Simulation summary

1. Nb4B2SnGe [P-6m2]: DFT (LDA) formation energy -0.5 eV/atom
2. Sr2CaInN [P4/mmm]: HSE12s (remark: without LO-TO splitting) highest optical phonon frequency at Γ 282 1/cm
3. LaNiSb [P63/mmc]: PET-OMat-S (machine-learned potential) (remark: without LO-TO splitting) highest optical phonon frequency at Γ 207 1/cm
4. HfZnNiAl [F-43m]: DFT-PBEsol formation energy -0.4 eV/atom